AgAuZnGeSe<sub>4</sub> in I-4, tetragonal
functional: r2SCAN
remark: doubtful: the cell and its end members may not have kept one structure
enthalpy of mixing ΔH<sub>mix</sub> from the I-4 end members Ag<sub>2</sub>ZnGeSe<sub>4</sub> and Au<sub>2</sub>ZnGeSe<sub>4</sub>: 0.078 meV/atom